Formula	Symmetry	Functional	Remark	Net moment [μB/atom]
SnCd15Ge16N32	P1, #1	r2SCANh	-	0.00
PbTaZr2ScC3	P63mc, #186	DFT-r2SCAN	-	0.00
Sn5InPt3	C2/c, #15	DFT-r2SCAN	-	0.00
WO3	P213, #198	r2SCAN+U	-	0.00
Hf12Ti5N18	P-3m1	DFT-r2SCAN	-	0.00
Mo18Ti2HfFeNiS41	P1, #1	DFT-r2SCAN	the magnetic order is undecided	0.00
GdAg16Cd7InSn7Te16Se16	Cmm2	r2SCAN+rVV10	the magnetic order is undecided	0.11
BePd6Mg2	Fm-3m, #225	DFT-r2SCAN	-	0.00